DFT results

rhombohedral TlRbCl₃ [R3̄, No. 148] was studied in r2SCAN+rVV10 shifted to the HSE06 gap, where its static refractive index n(0) equals 1.91, its ε_inf equals 3.63, its n(589 nm) equals 2.09, its static electronic birefringence equals 0.064, its birefringence value (Δn) at λ = 589 nm equals 0.132 and its direct-transition absorption onset at α = 1 × 10⁴ cm⁻¹ equals 2.66 eV.